Calculated properties

We ran HSE06@PBE on a (100) film of HfO2 (about 8 Å thick, with S for the outermost O) and found that its calculated minimum direct band gap is 2.648 eV.
When O substituting for N (next to 3 Si) in Ge3Si3N8 (P-6) (1 in 16) is calculated with PBEsol (remark: doubtful), the net spin magnetisation per cell is 0.498 Bohr magnetons and the max. atomic spin moment ms is 0.022 Bohr magnetons.
We ran optB88-vdW on a sheet of Zn₂AsBr (R3m, rhombohedral) (1 layer) (remark: doubtful) and found that its electron affinity (EA) is 3.95 eV.
We ran r2SCAN on the (112̄0) face of 1H-CaAlSi (12.6 Å film) and found that its work function is 4.26 eV.
When V_Al× in WZ aluminum arsenide (72-atom cell, Al-rich) is calculated with MACE-MPA-0 (machine-learned potential), the defect formation enthalpy ΔHf is 3.52 eV.
We ran PET-MAD-S 1.6 (machine-learned potential) on Al₂PBi (R3m, rhombohedral) and found that its mean atomic volume is 25.9 Å³/atom.
We ran r2SCAN on Ge_P in marcasite-type ruthenium diphosphide (12.5% Ge) and found that its cell parameter a is 5.198 Å, its b-axis length is 5.923 Å, its lattice parameter c is 2.902 Å, its average distance from the dopant site to its 4 nearest neighbors is 2.435 Å and its volumetric strain based on volume per atom is 2.287 %.
When Zr_Ta in TiTaSi₄ (F222, orthorhombic) (16.7% Zr) is calculated with PBE, the electronic DOS in a window of about ±0.4 eV centered on the Fermi energy is 0.262 states/eV per atom.
When a neutral Sn vacancy in SnBi (Imm2) (under +2.4% of biaxial strain in the (100) plane, 32-atom cell) is calculated with PBEsol, the electronic DOS in a window of about ±0.4 eV centered on the Fermi energy is 0.547 states/eV per atom.
When B substituting for Al (next to 5 Al and 7 Cu) in Cu3Al4 (C2/m) (1 in 20) is calculated with r2SCAN, the electronic DOS in a window of about ±0.4 eV centered on the Fermi energy is 0.305 states/eV per atom.
When In₂GaAlAs₄ (Cm, monoclinic) is calculated with PET-OMAD-S (machine-learned potential), the enthalpy of formation is -0.27 eV atom⁻¹.
When the (112̄0) face of sodium bismuth sulfide (R3̄m, rhombohedral) (6.1 Å film) is calculated with HSE06, the ionization potential is 4.82 eV.
We ran PBE+D3(BJ) on a sheet of In₂SeS (R3m, rhombohedral) (2 layers) (remark: doubtful) and found that its electron affinity (EA) is 4.85 eV.
We ran MACE-MPA-0 (machine-learned potential) on Ga₅N₂Sb₃ (C2, monoclinic) and found that its mean atomic volume is 21.0 Å³/atom.
We ran LDA on the (101) surface of CoNiSi4 (P4/mmm) (12.3 Å film) and found that its electronic DOS in a window of about ±0.2 eV centered on the Fermi energy is 0.257 states/eV per atom.
When MgZn₄O₅ (Cm, monoclinic) is calculated with SevenNet-0 (machine-learned potential), the Hill-averaged shear modulus GH is 38.88 GPa, the E_Hill is 105.8 GPa, the Poisson's ratio (Voigt–Reuss–Hill average) is 0.360, the longitudinal wave velocity of the polycrystalline aggregate is 6.023 km s⁻¹, the transverse sound velocity vt of the polycrystalline aggregate is 2.816 km s⁻¹ and the Debye temperature ΘD from the average sound velocity is 407.9 K.